First-principles data

Crystal	Space group	Method	Remark	Maximum zone-center phonon frequency (no LO-TO splitting) [1/cm]
LiNa2PSe4	I-4	DFT-PBEsol	without LO-TO splitting	416